SrCoNiP$_2$ (space group I$\bar{4}$m2) by DFT-LDA -> density of states within about 0.2 eV of the Fermi energy 0.835 states/eV per atom, max. atomic spin moment m$_s$ 0.000 μ_B
PdNiCu4 (space group P4/mmm) by r2SCAN meta-GGA -> density of states within about 0.2 eV of the Fermi energy 0.443 states/eV per atom